formula; symmetry; case; functional; remark; result
amorphous-phase InGaZnO₄; -; O atom (neighbours Zn at 1.95 Å (which has 4 O), Zn at 1.99 Å (5 O), Zn at 2.07 Å (4 O), In at 2.08 Å (5 O)), sample 5, generated by quenching, no defect introduced, smeared by 1 eV, energy axis anchored to the peak position measured for ZnO; LAK with a full core hole on r2SCAN geometries; "such values missed their lab check; a learned potential made the glass"; "onset of the O K-edge absorption (where the cross-section reaches 0.25 Mb) 531.79 eV; centroid of the O K-edge absorption (over 528 to 548 eV) 538.53 eV; peak energy of the O K-edge absorption (1st of 3 peaks) 534.4 eV; peak energy of the O K-edge absorption (2nd of 3 peaks) 537.9 eV; peak energy of the O K-edge absorption (3rd of 3 peaks) 542.0 eV"
gas-phase reaction Ga(OtBu)3 + H2O → Ga(OH)(OtBu)2 + tBuOH; -; -; ωB97M-V//PBE0-D3(BJ); not checked against measurements; "reaction enthalpy at 298 K 6.2 kJ/mol; Gibbs energy of reaction at 298 K and 1 bar -8 kJ/mol; Gibbs energy of reaction at 500 K and 1 bar -19 kJ/mol; Gibbs energy of reaction at 700 K and 1 bar -31 kJ/mol"
disilicon dinitride oxide (Si₂ON₂); No. 36; Ir on the Si site; DD-RSH-CAM; "the carriers may be the host's own; a charge may not be stable"; highest stable charge 2 e
gaseous GeOI; -; name: iodooxogermanium; ωB97X-D3(BJ); -; "Hirshfeld charge on the Ge atom 0.41 e; Hirshfeld charge on the O atom -0.38 e; Hirshfeld charge on the I atom -0.04 e; Hirshfeld spin population on the Ge atom 0.36; Hirshfeld spin population on the O atom 0.34; Hirshfeld spin population on the I atom 0.30"
the gas-phase dissociative electron attachment e⁻ + FeF(CO)3 → Fe(CO)3 + F⁻; -; -; PBE0-D3(BJ)//ωB97X-D3(BJ); "not checked against measurements; a ground state's spin is unsure"; thermochemical threshold energy at 0 K 1.12 eV
Mg-doped m-Hf₀.₅Zr₀.₅O₂ (P21/c), 6.25 cat% Mg, with 3.12% compensating O vacancies; -; relaxed lattice parameters and positions (zero stress), one Hf₁₅Zr₁₅Mg₂O₆₂ SQS, no configurational averaging; r2SCAN; not checked against measurements; energy relative to the polar Pca21 phase -54.9 meV per formula unit
the gas-phase ion-pair formation e⁻ + SiClBr2 → SiBr2⁺ + Cl⁻ + e⁻; -; -; B2GP-PLYP-D3(BJ)//ωB97X-D3(BJ); not checked against measurements; thermochemical threshold energy at 0 K 8.50 eV
TiBr₃ adsorbed on the Al-terminated Al₃Ti(110) surface; -; -; detailed balance with unit sticking on r2SCAN+rVV10//rev-vdW-DF2; "the same calculation in rev-vdW-DF2 missed its lab check on binding energies; may include the slab's own magnetism; the program warned about an electronic state"; "log10 of the desorption rate constant in s⁻¹ (200 °C) -11.1; log10 of the desorption rate constant in s⁻¹ (300 °C) -6.1; log10 of the desorption rate constant in s⁻¹ (400 °C) -2.6"
alpha-alumina; -; Se on the O site, charge-neutral; r2SCAN; -; displacement of Se from the lattice site 0.16 Å
the gas-phase ion-pair formation e⁻ + AsH(OH) → As(OH)⁺ + H⁻ + e⁻; -; -; B2GP-PLYP-D3(BJ)//ωB97X-D3(BJ); not checked against measurements; thermochemical threshold energy at 0 K 10.59 eV
diamond cubic Si; Fd-3m; Tl on Si's site, net spin 1 μB at charge 0 and 0 μB at charge -1; HISS; -; "mass-weighted displacement ΔQ between the charge states (0/-1) 1.98 amu^½ Å; largest displacement of an atom between the charge states (0/-1) 0.12 Å"
polar o-Hf₀.₅Zr₀.₅O₂ co-doped on the cation sublattice with Al (12.5%) and Nb (12.5%); -; relaxed lattice parameters and positions (zero stress), one Hf₁₂Zr₁₂Al₄Nb₄O₆₄ SQS, no configurational averaging; LDA; "not checked against measurements; uncertain, as one strain is very soft"; "Hill bulk modulus 185 GPa; Hill shear modulus 92 GPa"